rubidium thallium neptunium bromide (RbTlNpBr₆) (P-31c) by r²SCAN+rVV10 => site moments (Np) 2.97 μB